Simulation summary

Formula & Space group & Case & Theory & Result \\
\hline
tetragonal W$_{5}$Mo$_{4}$ & I4/mmm & under 10 GPa & LDA & electronic DOS in a window of about ±0.2 eV centered on the Fermi energy 0.521 states/eV per atom \\
tetragonal PtAg$_{8}$ & I4/mmm & - & MACE-MPA-0 (machine-learned potential) & bulk modulus 95 GPa \\